First-principles data

Within r²SCANh, OsTlBr6 (R-3m) (+1.5% uniaxial strain along [11-20]) is found to have a net spin moment of 0.00 Bohr magnetons per atom. Mn<sub>2</sub>Pd<sub>3</sub>Au<sub>3</sub> (Pmmm) was studied in SOGGA11, where its net spin moment equals 1.15 Bohr magnetons per atom. Mn<sub>2</sub>GeSe<sub>4</sub> (I-42m) (under uniaxial strain of -2.4% in the [001] direction) was studied in HSE12s, where its net spin moment equals 0.00 Bohr magnetons per atom. Sr4CrFeO6 (C2/m) (+1.6% uniaxial strain along [001], other dimensions held) was studied in DFT-r2SCAN, where its net spin moment equals 0.00 Bohr magnetons per atom. Within DFT-r2SCAN, CrCu<sub>4</sub>Rh<sub>2</sub>Pd (P-4m2) is found to have a net spin moment of 0.29 Bohr magnetons per atom. SrNi<sub>3</sub>O<sub>4</sub> (Pm-3n) (same cell size and shape as CaNi<sub>3</sub>O<sub>4</sub>) was studied in DFT-PBEsol, where its net spin moment equals 0.00 Bohr magnetons per atom. Within DFT-PBEsol, Mn5Fe4Ni (P4/mmm) is found to have a net spin moment of 1.64 Bohr magnetons per atom. Within DFT-PBEsol, FeCuSbAsSe<sub>6</sub> (R3) is found to have a net spin moment of 0.10 Bohr magnetons per atom. FeCo<sub>3</sub>Pd (P-1) (under uniaxial strain of +1.5% in the [010] direction) was studied in MS-B86bl, where its net spin moment equals 1.71 Bohr magnetons per atom. dicobalt germanide (Pnma) (under uniaxial strain of +0.8% in the [010] direction) was studied in DFT-PBEsol (remark: doubtful), where its net spin moment equals 0.34 Bohr magnetons per atom. Pt<sub>3</sub>Fe<sub>3</sub>Cu<sub>2</sub> (Cmmm) (same cell size and shape as Ni<sub>3</sub>Fe<sub>3</sub>Cu<sub>2</sub>) was studied in DFT-r2SCAN, where its net spin moment equals 1.27 Bohr magnetons per atom. β-plutonium(III) oxide was studied in PBEsol+U, where its net spin moment equals 2.00 Bohr magnetons per atom.